Simulation summary

Task: estimate the HISS result for a substitutional Bi atom adjacent to a substitutional S atom in silicon (Si) (total spin moment of 0 μB in the +1 charge state and 1 μB in the 0 charge state) (remark: it has rearranged away from the named sites; such barriers missed their lab check, and real ones can be far lower).
Answer: Marcus capture barrier (electron capture at charge +1) 0.02 eV

Task: estimate the RPBE//rev-vdW-DF2 result for fluorine-assisted abstraction BH3* + F* → BH2* + HF* on Ru(0001) precovered with 11.8 F per nm² (slab cell with a surface area of 1.02 nm²) (remark: an adsorbed state may be short-lived; only an estimate, as no saddle converged).
Answer: reverse activation barrier from the separately adsorbed products 2.88 eV

Task: estimate the PBEsol on HSE06 geometries result for Sn on Si's site next to interstitial Cu in alpha-quartz SiO2 (P3221) (charge 0, spin 1/2, about C1 symmetry, nucleus: O with 1 Si at 1.61 Å, 1 Cu at 1.97 Å and 1 Sn at 2.10 Å, 2.1 Å from the atom with the most spin) (remark: this charge is never the stable one; the sign means little, as η is near 1).
Answer: quadrupole coupling eQVzz/h of ¹⁷O -3.79 MHz

Q: What does HSE06 on r²SCAN geometries give for a Ga atom (with a share of the trapped electrons; neighbours O at 1.84, 1.92 and 1.93 Å; nearest metal In at 2.75 Å; 1.98 Å from the defect) at an O vacancy (charge 0; the missing O was bonded to 1 In, 1 Ga and 1 Zn; nearest metals In at 1.8 Å, Ga at 2.0 Å, Zn at 2.2 Å, In at 3.3 Å and In at 3.5 Å) in a-InGaZnO (In:Ga:Zn = 2:3:1) (remark: such values missed their lab check; a learned potential made the glass; includes a lasting rearrangement of the glass; the sign means little, as η is near 1)?
A: The quadrupole coupling C_Q of ⁷¹Ga is -15.1 MHz and the field-gradient asymmetry η is 0.99.

Task: estimate the r²SCAN+rVV10 result for bixbyite-type Y2O3(111) with 1.5 HBr per nm² adsorbed on the clean surface (1.94 nm² slab cell) (remark: from a provisional projection).
Answer: mean H-O ICOHP (added H bonded to 1 O) -9.35 eV and mean H-O bond order ICOBI (added H bonded to 1 O) 0.82

Task: estimate the LC-ωPBE-D3(BJ)/SMD//B3LYP-D4 with no outer waters and a literature proton hydration energy result for the loss of H⁺ from [GeF(H2O)2]⁺ with uptake of H2O, giving neutral [GeF(OH)(H2O)2] in aqueous solution (remark: the same calculation in ωB97M-V/SMD missed its lab check; the method's mean absolute error on like measurements is 4.1 log units).
Answer: pKa at 25 °C -0.5

Q: What does r²SCAN+rVV10//rev-vdW-DF2 give for CHCCHCC* dissociation to CHCC* and CHC* on Al–Ir-terminated IrAl(110) with an adlayer of 15.6 Al atoms nm⁻² (slab cell with a surface area of 1.02 nm²) (remark: the same calculation in rev-vdW-DF2 missed its lab check on clean surfaces' barriers; the surface itself rearranges; the barrier may be too high, as the path starts above the reactants' lowest state; the products may have a lower form, or attract)?
A: The reverse activation barrier from the separately adsorbed products is 0.63 eV.

Q: What does binary-encounter-Bethe (BEB) theory on G0W0 levels//ωB97X-D3(BJ) give for gaseous Mn(CO)2 (name: dicarbonylmanganese) (remark: not checked against measurements)?
A: The electron-impact ionization rate coefficient (Maxwellian electrons, kT = 2 eV) is 9.1e-16 m³/s, the electron-impact ionization rate coefficient (Maxwellian electrons, kT = 3 eV) is 4.3e-15 m³/s, the electron-impact ionization rate coefficient (Maxwellian electrons, kT = 5 eV) is 1.9e-14 m³/s and the electron-impact ionization rate coefficient (Maxwellian electrons, kT = 10 eV) is 8.1e-14 m³/s.

Task: estimate the r²SCAN+rVV10 result for the etch step (*Ge)GeF3 + F2(g) → *GeF + GeF4(g) (F2 breaking the last Ge-Ge back bond; once the site has reacted with 2 HF) on H/Ge(111) at a coverage of one H on every top-layer Ge atom (A_cell = 1.25 nm²) (remark: its k-points omit Γ, so the gap may be too wide; may include the relief of strain in an etched pit).
Answer: highest occupied level of the slab (after the step, with any gaseous product gone, relative to vacuum) -4.88 eV and lowest unoccupied level of the slab (after the step, with any gaseous product gone, relative to vacuum) -3.28 eV

Q: What does r²SCAN+rVV10 on rescaled r²SCAN geometries give for one B atom captured by the W monovacancy in tungsten carbide (WC) (P-6m2) (B with 2 C neighbors, incl. vacancy formation, μ_B from α-B, μ_W from elemental W) (remark: not checked against measurements)?
A: The solution energy (without zero-point energy) is 5.55 eV.

Q: What does RPBE on r²SCAN+rVV10 geometries give for one Sc atom on free-standing monolayer 1H-MoTe2 with one Te vacancy in the upper face (remark: the same calculation in r2SCAN+rVV10 missed its lab check)?
A: The binding energy (at its deepest site, against the free atom, positive if bound) is 4.53 eV, the energy relative to the free atom (at the transition state for passing through) is -1.23 eV, the energy relative to an adatom on the pristine sheet (at its deepest site) is -3.34 eV and the energy relative to an adatom on the pristine sheet (at the transition state for passing through) is -0.05 eV.

Task: estimate the RPBE on r²SCAN geometries result for B on Ru's site in amorphous Ru72B28 (mean over sites) (remark: not checked against measurements; a learned potential made the glass).
Answer: substitution energy (against bulk B and bulk Ru) 0.48 eV